DFT results

(100) monoclinic Sn16Sb(BF4)7F28 surface in Cm, monoclinic
functional: r²SCAN+rVV10
remark: perhaps lowered by a distortion
surface formation energy: 0.16 J/m2

(110) tetragonal KPt4Si4 surface in I422, tetragonal
functional: r2SCAN
surface formation energy: 1.03 J/m2

(11-23) hexagonal SrLaNi8B2 surface in P6/mmm, hexagonal, non-spin-polarized
functional: PBEsol
surface formation energy: 1.88 J/m2

(100) monoclinic Ca3Ga2P4 surface in C2/c, monoclinic
functional: r2SCAN
surface formation energy: 0.69 J/m2

(001) tetragonal NiCdIn4 surface in I4/mcm, tetragonal, non-spin-polarized
functional: r2SCAN
surface formation energy: 0.59 J/m2

(110) tetragonal SrNi4Sn2 surface in I4/mcm, tetragonal, non-spin-polarized
functional: PBEsol
surface formation energy: 1.23 J/m2

(111) triclinic Hg8Zn3TiTe12 surface in P1, triclinic
functional: r²SCAN+rVV10
surface formation energy: 0.33 J/m2

Ba24RhSn7O40 in I-4, (101) surface
functional: r2SCAN
remark: may be polar
surface formation energy: 0.80 J/m2

MgHf4N5 in I4/m, (100) surface
functional: r2SCAN
surface formation energy: 2.04 J/m2

(110) monoclinic TiSi2O6 surface in C2/c, monoclinic
functional: r2SCAN
surface formation energy: 0.74 J/m2

CuAuGa2Te2Se2 in C2, (110) surface
functional: r²SCAN+rVV10
surface formation energy: 0.35 J/m2

(111) double perovskite Ba2NiMoO6 surface
functional: r²SCAN+U+rVV10
remark: may be polar
surface formation energy: 1.79 J/m2

(100) filled skutterudite LaRu4As12 surface
functional: r2SCAN
surface formation energy: 1.12 J/m2

(331) cubic Ti3Zn3O surface in Fd-3m, cubic
functional: r2SCAN
surface formation energy: 1.96 J/m2

Ru in Fm-3m, (331) surface
functional: r2SCAN
surface formation energy: 2.95 J/m2

Ta2Ni3Ge in P63/mmc, (21-30) surface
functional: r2SCAN
surface formation energy: 2.51 J/m2